amorphous InGaZnO4 generated with a cooling rate of 3 K/ps, O atom (neighbours Ga at 1.88 Å (which has 4 O), Ga at 2.03 Å (5 O), In at 2.12 Å (5 O); 2.09 Å from the defect) at an O vacancy (charge +2; the missing O was bonded to 1 In, 1 Ga and 2 Zn; nearest metals Ga at 1.9 Å, In at 2.1 Å, Zn at 2.5 Å, Zn at 2.5 Å and In at 3.7 Å), 1 eV broadening, energies calibrated against the measured ZnO peak by LAK with a full core hole on r²SCAN geometries (remark: not checked against measurements; a learned potential made the glass) → cross section at the 1st of 2 maxima in the O K-edge NEXAFS spectrum 1.26 Mb, σ_peak (O K-edge, 2nd of 2 peaks) 0.56 Mb